Simulation summary

We ran LDA on a (11-20)-oriented surface of Co₂Ni₇ (P-31m) (6.4 Å thick film) and found that its E_vac − E_F is 4.86 eV.
When a (100)-oriented surface of BaSr₂Zn₄ (Immm) (4.4 Å thick film) is calculated with PBEsol, the near-Fermi-level density of states (DOS, window half-width ≈ 0.2 eV) is 1.054 states/eV per atom.